Sc4AuCu2Zn [R-3m] by DFT (PBEsol) -> lowest zone-centre optic mode frequency (negative when imaginary) 58.64 cm⁻¹
CoAu₂Ga₂ [P3m1, trigonal] by PET-OMat-S (machine-learned potential) -> lowest zone-centre optic mode frequency (negative when imaginary) 64.93 cm⁻¹
Ni₃Mo₂Al [P4/mmm, tetragonal] by MACE-MPA-0 (machine-learned potential) -> lowest zone-centre optic mode frequency (negative when imaginary) 93.44 cm⁻¹
ZrSiGe₂ [Pmm2, orthorhombic] by DFT (PBEsol) -> lowest zone-centre optic mode frequency (negative when imaginary) -112.9 cm⁻¹
Zr4TiIn5 [P4/mmm] by SevenNet-0 (machine-learned potential) -> lowest zone-centre optic mode frequency (negative when imaginary) 36.46 cm⁻¹
Ga₄Al₃As₃Sb₄ [R3m, rhombohedral] by MACE-MPA-0 (machine-learned potential) -> lowest zone-centre optic mode frequency (negative when imaginary) 27.36 cm⁻¹
LaPt₄Ag [F4̄3m, cubic] by DFT (PBEsol) -> lowest zone-centre optic mode frequency (negative when imaginary) 61.09 cm⁻¹
BeHg₂Te₃ [Cmc2₁, orthorhombic] by PET-OMAD-S+D3(BJ) (machine-learned potential) -> lowest zone-centre optic mode frequency (negative when imaginary) 23.03 cm⁻¹
UTi₂ [Fd3̄m, cubic] by DFT (r2SCAN) -> lowest zone-centre optic mode frequency (negative when imaginary) 61.79 cm⁻¹
MgIrF₆ [R3̄, rhombohedral] by SevenNet-0 (machine-learned potential) -> lowest zone-centre optic mode frequency (negative when imaginary) 99.20 cm⁻¹
Ca₂HfZrSb₄ [P2/m, monoclinic] by PET-MAD-S 1.6 (machine-learned potential) -> lowest zone-centre optic mode frequency (negative when imaginary) 15.00 cm⁻¹
Sc₄MnRu [Pmmn, orthorhombic] by PET-OMat-S (machine-learned potential) -> lowest zone-centre optic mode frequency (negative when imaginary) 48.22 cm⁻¹
Zn₅MnPt₆ [Immm, orthorhombic] by SevenNet-0 (machine-learned potential) (remark: not the ground state) -> lowest zone-centre optic mode frequency (negative when imaginary) 53.94 cm⁻¹
Nb₂Mo₅Co [Pmmm, orthorhombic] by PET-OMat-S (machine-learned potential) -> lowest zone-centre optic mode frequency (negative when imaginary) 107.4 cm⁻¹
Be₂SnSiPAs₃ [P1, triclinic] by PET-OMat-S (machine-learned potential) -> lowest zone-centre optic mode frequency (negative when imaginary) 100.6 cm⁻¹
Au₆InSn [Cmmm, orthorhombic] by PET-OMat-S (machine-learned potential) -> lowest zone-centre optic mode frequency (negative when imaginary) 39.91 cm⁻¹